Computed values

r²SCAN gives hexagonal Cu₄InMn (P6₃mc, No. 186) a bulk modulus of 127 GPa.
r²SCAN gives tetragonal ordered Zr₀.₅Ti₁.₅Ge (I4mm, No. 107) a density of 6.05 g/cm³, an energy above competing phases of 33 meV/atom, a cohesive energy of 5.29 eV/atom and a states at Fermi level of 0.55 per eV per atom.
r²SCAN predicts that trigonal Ca₂MgO₃ (P3̄m1, No. 164) has a magnetic moment of 0.00 μB per atom.
r²SCAN gives the (010) surface of orthorhombic BaGa₂O₄ (Pmmn, No. 59) an ionization energy of 1.95 eV.
r2SCAN+rVV10 predicts that the (11-20) surface of RbCd(NO3)Cl2 (P63/mmc) has a semilocal ionisation energy of 7.50 eV and a semilocal electron affinity of 3.56 eV.
r²SCAN predicts that orthorhombic AuIn₂Sr (Cmcm, No. 63) has a theoretical band gap of 0.00 eV.
r²SCAN predicts that the (111) surface of L12 AlZr₃ has a surface energy of 1.81 J/m².
r²SCAN predicts that trigonal Ir₂KO₆ (P3̄1m, No. 162) (remark: the magnetic order is undecided) has a magnetic moment of 0.00 μB per atom.
HSE06+D3 gives GaAlP2 (P-4m2) a formation energy of -0.59 eV per atom.
r²SCAN gives rhombohedral ordered Ta₀.₅Nb₀.₅C (R3̄m, No. 166) a shear modulus of 224 GPa and a Young's modulus of 547 GPa.
r²SCAN gives triclinic AsSi₁₅Zr₄₈ (P1, No. 1) a formation energy of -0.61 eV per atom.
r²SCAN gives orthorhombic B₄CY₂ (Immm, No. 71) a bulk modulus of 165 GPa.